r2SCAN+D3(BJ) run on AgH2I4Rb in I222, No. 23 finished: lowest zone-center optical phonon frequency (negative if imaginary) = 18.67 cm^-1, average high-frequency dielectric constant = 3.873, mean long-wavelength refractive index = 1.968
DFT-LDA run on AuIn2 in Fm-3m, No. 225, +1% biaxial strain parallel to (110), zero out-of-plane strain finished: lowest zone-center optical phonon frequency (negative if imaginary) = 118.0 cm^-1
DFT (PBEsol) run on Ga3LaNi in I4mm, No. 107 finished: lowest zone-center optical phonon frequency (negative if imaginary) = 82.39 cm^-1
SOGGA11 run on NbPt2 in Immm, No. 71, under biaxial strain of +1.6% in the (001) plane finished: lowest zone-center optical phonon frequency (negative if imaginary) = 94.46 cm^-1
HSE06 hybrid DFT run on BiInRb2 in Cmcm, No. 63 finished: lowest zone-center optical phonon frequency (negative if imaginary) = -64.84 cm^-1
PET-OMAD-S (machine-learned potential) run on As3Cu4Mg4P in I4mm, No. 107 finished: lowest zone-center optical phonon frequency (negative if imaginary) = 74.58 cm^-1
DFT (PBEsol) run on D03 Fe3Ge finished: lowest zone-center optical phonon frequency (negative if imaginary) = 219.1 cm^-1
DFT (PBEsol) run on AlN2Sc in P3m1, No. 156 finished: lowest zone-center optical phonon frequency (negative if imaginary) = 207.2 cm^-1, orientation-averaged phonon thermal conductivity at room temperature = 69.27 W/mK, in-plane (⊥ c) lattice thermal conductivity at room temperature = 74.83 W/mK, κph ∥ c at room temperature = 58.14 W/mK, average κL at room temperature (isotopically pure) = 69.30 W/mK
DFT (PBEsol) run on Al2TeSe4 in I4/m finished: lowest zone-center optical phonon frequency (negative if imaginary) = 92.72 cm^-1, average high-frequency dielectric constant = 9.591, orientation-averaged phonon thermal conductivity at room temperature = 4.222 W/mK, in-plane (⊥ c) lattice thermal conductivity at room temperature = 3.625 W/mK, κph ∥ c at room temperature = 5.418 W/mK, average κL at room temperature (isotopically pure) = 4.335 W/mK
SevenNet-l3i5 (machine-learned potential) run on CaMgSe2 in R-3m finished: lowest zone-center optical phonon frequency (negative if imaginary) = 97.67 cm^-1
GFN1-xTB (tight binding) run on AsGaIn4P4 in I-4m2, No. 119, P = 0.5 GPa finished: lowest zone-center optical phonon frequency (negative if imaginary) = 27.51 cm^-1
DFT (PBEsol) run on Be3CdSe2Te2 in R3m, No. 160 finished: lowest zone-center optical phonon frequency (negative if imaginary) = 37.95 cm^-1, average high-frequency dielectric constant = 7.241, mean long-wavelength refractive index = 2.691